Formula, Space group, Case, Functional, Remark, Result
Ti2Rh, No. 139, "gold at the titanium position, on 1 of 18 sublattice sites", GGA-PBEsol, -, N(E) within ~0.4 eV of EF 0.795 states/eV per atom
SnGe2, No. 8, "antimony at the tin position (next to 1 Ge and 3 Sn), on 1 of 12 sublattice sites", AM05, -, N(E) within ~0.4 eV of EF 0.205 states/eV per atom
YMnNi4, F-43m, "La substituting for Y, 1 in 4", r2SCAN+rVV10, -, N(E) within ~0.4 eV of EF 0.702 states/eV per atom; spin polarisation of the electronic states near the Fermi level -50.20 %; net spin magnetisation per cell 22.6 μB; maximum site-projected spin moment 4.209 μB
Ca5InSi2, No. 69, "neutral calcium vacancy (7-fold site), 32 atoms/cell", MGGAC, "doubtful: the average over energy may be far from the value at the Fermi level itself, and can even change the other way", N(E) within ~0.4 eV of EF 0.606 states/eV per atom
BaLaSb, I4/mmm, -, HSE, -, N(E) within ~0.4 eV of EF 0.894 states/eV per atom
CaPdZn11, No. 2, -, LDA, -, N(E) within ~0.4 eV of EF 0.329 states/eV per atom
Pd2In, No. 62, "gold at the palladium position (site 1 of 2), on 1 of 16 sublattice sites", HSE, -, N(E) within ~0.4 eV of EF 0.291 states/eV per atom
Pt2Ni2Cu2Al9, No. 156, "neutral platinum vacancy (site 1 of 2), 45 atoms/cell", SG4, -, N(E) within ~0.4 eV of EF 0.227 states/eV per atom
La2Nb2O5S2, No. 139, "nitrogen at the oxygen position (4-fold site), x_N = 10%", r²SCAN, -, N(E) within ~0.4 eV of EF 0.311 states/eV per atom
Zr3Pt4, No. 148, "palladium at the platinum position (site 1 of 3), on 1 of 16 sublattice sites", TM, -, N(E) within ~0.4 eV of EF 0.656 states/eV per atom
super-Cmcm indium(III) antimonide, -, "hafnium at the indium position (site 1 of 2), on 1 of 12 sublattice sites", WC, -, N(E) within ~0.4 eV of EF 0.375 states/eV per atom
Hf12Zn11CoN4, R3m, -, LDA, "doubtful: the average over energy may be far from the value at the Fermi level itself, and can even change the other way", N(E) within ~0.4 eV of EF 0.588 states/eV per atom